DFT results

The reaction O-H* + MoO2Cl2 → O-MoO2Cl* + HCl at a full inhibitor layer of butyl(dimethylamino)dimethylsilane (bound by SiMe2(nBu)(NMe2) + H* → SiC6H15* + C2H7N; 2.1 per nm²), less one molecule per cell, on amorphous SiO2 with 4.1 OH/nm² (1.45 nm² supercell, gas pressure 10 Pa) was studied in transition-state theory on rev-vdW-DF2//r2SCAN+rVV10 (remark: not checked against measurements; one patch of a glass that a learned potential made; the slab has a lower form; with estimated vibrations), where its Arrhenius activation energy referenced to the adsorbed state at 400 °C equals 0.59 eV, its log10 of the surface reaction rate constant relative to the adsorbed state, k in s⁻¹, T = 400 °C equals 7.4, its log10 of the rate constant of the reverse reaction in s⁻¹ at 400 °C equals 9.2 and its log10 of the probability of reaction per gas-surface collision at 400 °C equals -6.1.
The reaction Hf(OtBu)4 → C16H35HfO4* + H* (by C-H scission; Hf(OtBu)4 = tetrakis(tert-butoxo)hafnium) at a full inhibitor layer of 3-hexyne (bound by hexyne → C6H9* + ½ H2; 3.2 per nm²) on bare Ru(0001) (1.57 nm² cell, gas at 10 Pa) was studied in transition-state theory on rev-vdW-DF2//r2SCAN+rVV10 (remark: not checked against measurements; an unconfirmed saddle; the inhibitors move aside, over an unknown barrier; with estimated vibrations), where its Arrhenius activation energy referenced to the adsorbed state at 250 °C equals 2.29 eV, its log10 of the surface reaction rate constant relative to the adsorbed state, k in s⁻¹, T = 250 °C equals -10.7, its log10 of the rate constant of the reverse reaction in s⁻¹ at 250 °C equals 5.3 and its log10 of the probability of reaction per gas-surface collision at 250 °C equals -24.4.
Within transition-state theory on rev-vdW-DF2//r2SCAN+rVV10, the reaction Mo(cht)(CO)3 → Mo(cht)(CO)3* (between the inhibitors; Mo(cht)(CO)3 = tricarbonyl(cycloheptatriene)molybdenum) at a full inhibitor layer of ethanol (bound by EtOH → C2H5O* + ½ H2; 5.9 per nm²), less one molecule per cell, on clean Mo(110) surface (1.54 nm² supercell, gas pressure 10 Pa) (remark: not checked against measurements; from a constrained structure, not a true saddle; the inhibitors move aside, over an unknown barrier; the reference layer relaxed to a lower form; the top may be a constrained point on the way into the layer; with estimated vibrations) is found to have an Arrhenius activation energy referenced to the adsorbed state at 250 °C of 1.23 eV, a log10 of the surface reaction rate constant relative to the adsorbed state, k in s⁻¹, T = 250 °C of -1.8, a log10 of the rate constant of the reverse reaction in s⁻¹ at 250 °C of -30.1 and a log10 of the probability of reaction per gas-surface collision at 250 °C of -16.0.
The reaction MoCl5 → MoCl4* + Cl* at a full inhibitor layer of 1-hexyne (bound by BuCCH → C6H9* + ½ H2; 5.4 per nm²), less one molecule per cell, on clean W(110) surface (1.48 nm² supercell, gas pressure 10 Pa) was studied in transition-state theory on rev-vdW-DF2//r2SCAN+rVV10 (remark: not checked against measurements; an unconfirmed saddle; other bonds change too; the adsorbed precursor is ionized, so this holds only at about one per cell; the inhibitors move aside, over an unknown barrier; the top may be a constrained point on the way into the layer; with estimated vibrations), where its Arrhenius activation energy referenced to the adsorbed state at 400 °C equals 0.18 eV, its log10 of the surface reaction rate constant relative to the adsorbed state, k in s⁻¹, T = 400 °C equals 10.1 and its base-10 logarithm of the per-site forward rate in s⁻¹ at 400 °C, assuming no reverse reaction equals 1.6.
The reaction N-H* + ZrCp(NMe2)3 → N-Zr(C5H5)(NMe2)2* + HNMe2 (ZrCp(NMe2)3 = (cyclopentadienyl)tris(dimethylamido)zirconium) on amorphous Si3N4 with 4.3 NH2 and 4.3 NH per nm² (1.16 nm² cell, gas at 10 Pa) was studied in transition-state theory on HSE06-D3(BJ)//r2SCAN+rVV10 (remark: r2SCAN+rVV10 missed its lab check on sticking probabilities; its edge-sharing tetrahedra may be unusually reactive; one patch of a glass that a learned potential made; the slab has a lower form), where its Arrhenius activation energy referenced to the adsorbed state at 250 °C equals 0.44 eV, its log10 of the surface reaction rate constant relative to the adsorbed state, k in s⁻¹, T = 250 °C equals 6.6, its log10 of the rate constant of the reverse reaction in s⁻¹ at 250 °C equals 9.6 and its log10 of the probability of reaction per gas-surface collision at 250 °C equals -1.8.
The reaction Mo(C6H6)2 → Mo(C6H6)* + C6H6 at a full inhibitor layer of bis(dimethylamino)dimethylsilane (bound by SiMe2(NMe2)2 + H* → SiC4H12N* + C2H7N; 1.8 per nm²), less one molecule per cell, on amorphous Al2O3 with 7.2 OH/nm² (1.11 nm² supercell, gas pressure 10 Pa) was studied in transition-state theory on rev-vdW-DF2//r2SCAN+rVV10 (remark: not checked against measurements; from a constrained structure, not a true saddle; one patch of a glass that a learned potential made; the slab has a lower form; the true top may be higher; with estimated vibrations), where its Arrhenius activation energy referenced to the adsorbed state at 250 °C equals 0.94 eV and its log10 of the surface reaction rate constant relative to the adsorbed state, k in s⁻¹, T = 250 °C equals 4.4.
The reaction O-H* + AlMe2(OiPr) → O-AlMe2* + iPrOH (AlMe2(OiPr) = isopropoxodimethylaluminium) on amorphous HfO2 with 6.7 OH/nm² (1.19 nm² supercell, gas pressure 10 Pa) was studied in transition-state theory on HSE06-D3(BJ)//r2SCAN+rVV10 (remark: r2SCAN+rVV10 missed its lab check on sticking probabilities; includes a rearrangement of the surface; one patch of a glass that a learned potential made), where its Arrhenius activation energy referenced to the adsorbed state at 250 °C equals 0.36 eV and its log10 of the surface reaction rate constant relative to the adsorbed state, k in s⁻¹, T = 250 °C equals 9.4.
The reaction Hf(OtBu)4 → Hf(OtBu)3* + OtBu* (Hf(OtBu)4 = tetrakis(tert-butoxo)hafnium) at a full inhibitor layer of acetylacetone (enol) (bound by Hacac → C5H7O2* + ½ H2; 2.7 per nm²), less one molecule per cell, on clean Cu(111) surface (1.48 nm² supercell, gas pressure 10 Pa) was studied in transition-state theory on r2SCAN+rVV10 (remark: not checked against measurements; an unconfirmed saddle; the inhibitors move aside, over an unknown barrier; with estimated vibrations), where its Arrhenius activation energy referenced to the adsorbed state at 250 °C equals 0.72 eV, its log₁₀ of the Arrhenius prefactor for the surface reaction starting from the adsorbed state, in s⁻¹, at 250 °C equals 12.7, its log10 of the surface reaction rate constant relative to the adsorbed state, k in s⁻¹, T = 250 °C equals 5.7 and its log10 of the probability of reaction per gas-surface collision at 250 °C equals -6.0.
The reaction [C2H5O]* + Ru(tmm)(CO)3 → [C2H5O]Ru(tmm)(CO)2* + CO (Ru(tmm)(CO)3 = tricarbonyl(trimethylenemethane)ruthenium) at a full inhibitor layer of ethanol (bound by EtOH + OH* → C2H5O* + H2O; 5.6 per nm²) on Cu2O(100) with 5.6 bridging OH per 100 Å² (model for the native oxide on copper) (1.43 nm² supercell, gas pressure 10 Pa) was studied in transition-state theory on HSE06-D3(BJ)//r2SCAN+rVV10 (remark: not checked against measurements; from a constrained structure, not a true saddle; with estimated vibrations), where its Arrhenius activation energy referenced to the adsorbed state at 250 °C equals 4.43 eV, its log10 of the surface reaction rate constant relative to the adsorbed state, k in s⁻¹, T = 250 °C equals -29.8 and its log10 of the probability of reaction per gas-surface collision at 250 °C equals -44.3.
Within transition-state theory on rev-vdW-DF2//r2SCAN+rVV10, the reaction Ru(tmm)(CO)3 → Ru(tmm)(CO)2* + CO* (Ru(tmm)(CO)3 = tricarbonyl(trimethylenemethane)ruthenium) on TiN (100), bare (1.16 nm² supercell, gas pressure 10 Pa) (remark: this method missed its lab check on sticking probabilities) is found to have an Arrhenius activation energy referenced to the adsorbed state at 250 °C of 0.71 eV, a log10 of the surface reaction rate constant relative to the adsorbed state, k in s⁻¹, T = 250 °C of 6.2, a log10 of the rate constant of the reverse reaction in s⁻¹ at 250 °C of 4.6 and a base-10 logarithm of the per-site forward rate in s⁻¹ at 250 °C, assuming no reverse reaction of 0.5.